Computed values

With r2SCAN, we obtain for Ba2CoNpO6 in Fm-3m an enthalpy of formation of -2.87 eV atom⁻¹.

Calculations on O6Pb3S in No. 11 with r²SCAN+rVV10 yield an enthalpy of formation of -1.50 eV atom⁻¹. In the lab, it shows a formation enthalpy of -1373.1 kJ/mol (298 K).

Calculations on NeO6Si3 in No. 166 with r2SCAN yield an enthalpy of formation of -2.71 eV atom⁻¹.

With r²SCAN+U, we obtain for CoIKO6 in No. 15 an enthalpy of formation of -0.92 eV atom⁻¹.